First-principles data

Q: What does PBEsol0 give for CrAlS3 in Cmc2_1, #36 (lattice fixed to that of CrAlSe3)?
A: The max. atomic spin moment ms is 3.122 μB.